- MnFe2Ni9 (P-3m1), -1.5% equibiaxial strain in (0001): DFT-PBEsol strain normal to the (0001) plane 0.854 %